Computed values

## NaAgCl$_{6}$ (P$\bar{1}$), neutral Li at an interstitial site ($\mathrm{Li_{i}}$), supercell size: 32 atoms, reference: pure elements
PET-OMat-S+D3(BJ) (machine-learned potential) results
formation energy E$_{f}$: -3.43 eV

## ScAsS (P4/nmm), neutral vacancy on the S sublattice ($\mathrm{V_{S}}$), supercell size: 48 atoms, reference: pure elements
hybrid DFT (HSE06) results
remark: doubtful: it includes the strain energy of another functional's geometry
formation energy E$_{f}$: 3.51 eV

## Zr$_{2}$Ta$_{3}$Si$_{4}$ (P2$_{1}$/c), neutral vacancy on the Si sublattice ($\mathrm{V_{Si}}$) (next to 1 Si, 5 Ta and 3 Zr), supercell size: 36 atoms, reference: pure elements
r2SCAN+rVV10 results
formation energy E$_{f}$: 2.94 eV

## La$_{2}$RuN$_{3}$ (Immm), neutral vacancy on the N sublattice ($\mathrm{V_{N}}$) (next to 2 Ru), supercell size: 30 atoms, reference: pure elements
DFT (r2SCAN) results
formation energy E$_{f}$: 1.43 eV

## ordered Cs$_{1.5}$K$_{0.5}$AgSb (Pm), neutral K on the Cs site ($\mathrm{K_{Cs}}$) (site 3 of 3), supercell size: 32 atoms, reference: pure elements
PET-OMat-S (machine-learned potential) results
formation energy E$_{f}$: 0.10 eV

## ordered Sn$_{0.375}$Si$_{0.625}$ (Pmm2), neutral Si on the Sn site ($\mathrm{Si_{Sn}}$) (site 1 of 3), 32-site supercell, μ_Si at the Si-rich limit
hybrid DFT (HSE06) results
remark: doubtful: it includes the strain energy of another functional's geometry
formation energy E$_{f}$: 0.30 eV

## Nb3V4Sn2 (P-3m1), neutral V vacancy (next to 1 V), 36-atom cell, from the pure elements
DFT (PBEsol) results
formation energy E$_{f}$: 1.43 eV

## RuFe$_{2}$Ga (F$\bar{4}$3m), neutral vacancy on the Ru sublattice ($\mathrm{V_{Ru}}$), supercell size: 32 atoms, reference: pure elements
PET-OMat-S (machine-learned potential) results
formation energy E$_{f}$: 0.65 eV